Calculated properties

formula & symmetry & method & remark & result \\
\hline
monoclinic GaInNAs & Pm & HISS & - & DOS near E$_F$ (about ±0.2 eV) 0.099 states/eV per atom \\
rocksalt ScS & Fm$\bar{3}$m & HSEsol & - & DOS near E$_F$ (about ±0.2 eV) 0.402 states/eV per atom; average v$_F$ 9.541 10⁵ m/s \\
tetragonal CuKCs$_4$O$_2$Te & P4/mmm & r2SCAN+D4 & doubtful & reciprocal of the direction-averaged inverse hole effective mass 2.334 mₑ \\
AgSnSeF & P4/nmm & SevenNet-0 (machine-learned potential) & - & min. optical phonon freq. at Γ (imag. as negative) -64.97 cm-1 \\